Simulation summary

formula, symmetry, system, method, remark, result, expt.
monoclinic tungsten molybdenum selenide WMo4Se10, "Cm, No. 8", "2D sheet, 2 ML", r²SCAN+SOC, doubtful, conduction band minimum below the vacuum level 3.99 eV, -
tetragonal Ir2LaB2C, "I4/mmm, No. 139", "(100) surface, slab thickness = 7.7 Å", r2SCAN meta-GGA, -, workfunction 4.08 eV, -
tetragonal NiCsC2N2Br, "I4/mmm, No. 139", "neutral vacancy on the N sublattice, relative to the pure elements, supercell of 28 atoms", HSE06 hybrid DFT, -, E_f 5.27 eV, -
orthorhombic Ir-Rh compound IrRh, "Pmmn, No. 59", "(110) surface, slab thickness = 4.4 Å", DFT-LDA, doubtful: it includes the strain energy of another functional's geometry, surface formation energy 2.99 J m-2, -
hexagonal aluminum boride AlB2, "P6/mmm, No. 191", "Pd incorporated on the Al sublattice, substituted fraction x = 1/24", DFT-LDA, -, density of states N(E) averaged over approximately EF ± 0.4 eV 0.132 states/eV per atom, -
α-GeTe, R3m, "Au substituting for Ge, 1 in 16", r2SCAN meta-GGA, -, calculated width of the largest electronic gap close to EF 0.566 eV; calculated energy separation between the highest filled and lowest empty states 0.000 eV, "undoped GeTe (R3m): optical gap = 0.8 eV (crystalline, approximate absorption edge, probably Burstein-shifted above the true gap)"
scheelite WCaO4, -, "Sb incorporated on the W sublattice, 25% Sb doping", DFT (PBEsol), -, net magnetic moment of the simulation cell (spin only) 1 μB; maximum local spin moment 0.127 μB, -
orthorhombic Zn4S2SeTe, "Pmm2, No. 25", -, HSE06 hybrid DFT, -, calculated width of the largest electronic gap close to EF 1.975 eV; calculated energy separation between the highest filled and lowest empty states 1.975 eV, -
monoclinic Ca-Pd-Bi compound Ca2Pd2Bi, "C2/c, No. 15", -, HSE06 hybrid DFT, -, density of states N(E) averaged over approximately EF ± 0.2 eV 0.288 states/eV per atom, -
orthorhombic CuSbSnS4, "Imma, No. 74", -, rVV10, -, density of states N(E) averaged over approximately EF ± 0.4 eV 0.257 states/eV per atom, -
hexagonal Sn2SiGe, "P63mc, No. 186", -, DFT (PBEsol), -, volume 27.6 Å^3/atom, -
tetragonal lanthanum tin lead oxide La2SnPbO2, "P4mm, No. 99", -, rev-vdW-DF2, -, ΔE_mix vs. P4/nmm LaSnO and P4/nmm LaPbO 2.924 meV atom⁻¹, -
monoclinic yttrium platinum silicide Y2Pt6Si, "C2/m, No. 12", -, PET-MAD-S 1.6 (machine-learned potential), -, volume 17.7 Å^3/atom, -
Tl6SI4, P4/mnc, "Cd substituting for Tl (site 1 of 2), 1 in 24", MACE-MPA-0 (machine-learned potential), -, substitution energy 0.80 eV, -
monoclinic Sr-La-Ga compound SrLaGa2, "P21/m, No. 11", "(010) surface, slab thickness = 6.5 Å", HSE12s, -, density of states N(E) averaged over approximately EF ± 0.2 eV 0.708 states/eV per atom, -
cubic Nb-Rh-Co compound NbRhCo4, "F-43m, No. 216", -, HSE06 hybrid DFT, "doubtful: the cells may be in different spin or electronic states, so their differences needn't come from the stated change", density of states N(E) averaged over approximately EF ± 0.4 eV 0.474 states/eV per atom; near-EF spin polarization -47.69 %; maximum local spin moment 2.138 μB, -